Computed values

orthorhombic CuW₂O₆ [Pmma] was studied in r²SCAN, where its net magnetic moment equals 0.00 μB per atom.